SiF<sub>2</sub>CH<sub>3</sub> adsorbed on the Pt(111) surface by rev-vdW-DF2 -> shortest bond from adsorbate Si to surface Pt 2.31 Å, C-H bond length within the adsorbate 1.10 Å, C-Si bond length within the adsorbate 1.86 Å, Si-F bond length within the adsorbate 1.61 Å